* amorphous In-Ga-Zn oxide (In:Ga:Zn = 2:2:1), Ga atom (bonded to 4 O and 1 H; to 4 O without the defect; 1.91 Å from the defect) at interstitial H (charge -1; as H on metal; nearest metals In at 1.8 Å, Ga at 1.9 Å, Zn at 3.3 Å, In at 3.4 Å and In at 3.4 Å): HSE06 on r²SCAN geometries (remark: such values missed their lab check; a learned potential made the glass; usually not the lowest form at this charge; includes a lasting rearrangement of the glass) ⁷¹Ga C_Q 21.0 MHz
* Si(100)-(2×1):H, one H per surface dimer atom, reaction Si-H* + ZrCl4 → Si-ZrCl3* + HCl (ligand exchange on a hydrogen-ended surface), periodic surface cell, 1.18 nm²: transition-state theory on ωB97M-V//r²SCAN+rVV10 with a CCSD(T) cluster correction (remark: not checked against measurements; the products lie above the transition state) log₁₀ of the first-order rate constant for reaction from the adsorbed state, in s⁻¹, at 300 °C -1.9, log₁₀ of the first-order rate constant for reaction from the adsorbed state, in s⁻¹, at 400 °C 0.4
* cubic gallium(III) phosphide, Si-vacancy pair (SiGa–VP), energetically preferred configuration in each charge state: HSE (remark: the pair may not be bound; not checked against measurements) ε(+2/0) − E_VBM at ΔV/V = -1.5% (hydrostatic) 0.794 eV, ε(+2/0) − E_VBM at ΔV/V = +1.5% (hydrostatic) 0.933 eV, (+2/0) transition level above the valence band maximum under +2% biaxial (001) in-plane strain, for the lowest-energy orientation 0.788 eV, Fermi level above EV at which the stable charge state changes between +2 and 0, for the lowest-energy defect orientation at -1% strain under uniaxial stress along [110] 0.717 eV, Fermi level above EV at which the stable charge state changes between +2 and 0, for the lowest-energy defect orientation at +1% strain under uniaxial stress along [110] 0.830 eV
* molecular O2 trapped interstitially in an amorphous In/Ga/Zn oxide, In:Ga:Zn = 5:1:3, mean across sites adjacent to voids: r²SCAN (remark: a learned potential made the glass; not checked against measurements, and a related check on crystals missed; the sites that gave a value needn't be typical) Ec − ε(2-/0) 0.10 eV